When a short-circuited Pt(111)/wurtzite Al0.67Sc0.33N(0001)/Pt(111) capacitor (8 cation planes thick, ordered alloy with zigzag chains of the rarer cation, fcc Pt strained to fit the film, abrupt single-domain model, polarized from bottom to top, with one N vacancy in the outermost layer at the top interface, one per 55 Å², neutral cell) is calculated with LDA on r2SCAN+rVV10 geometries (remark: not checked against measurements), the uncorrected vacancy formation energy referenced to N2 at 0 K is 2.04 eV.
When a short-circuited Al(111)/wurtzite AlN(0001)/Al(111) capacitor (8 cation planes thick, fcc Al strained to fit the film, abrupt single-domain model, polarized from bottom to top, with one N vacancy in the outermost layer at the top interface, one per 58 Å², neutral cell) is calculated with PBEsol on r2SCAN+rVV10 geometries (remark: not checked against measurements; an electrode reconstructed), the uncorrected vacancy formation energy referenced to N2 at 0 K is 3.93 eV.